First-principles data

formula  method  remark  result
In0.9Si0.1O1.55 glass  r²SCAN with HSE06's shift  a learned potential made the glass  refractive index at 633 nm 2.081
Zn0.71Si0.29O1.29 glass  r²SCAN with HSE06's shift  a learned potential made the glass  refractive index at 633 nm 1.791
amorphous Zr58Hf15Sc14Ta13 oxide  r²SCAN+rVV10  a learned potential made the glass  density 6.332 g/cc; Young modulus 137 GPa; mean cation coordination number 6.35; mean bond length 2.102 Å; energy of formation ΔE_f -3.60 eV per atom
Te0.48Se0.24Sb0.15Ge0.13 glass  r²SCAN  a learned potential made the glass  static dielectric constant 25.1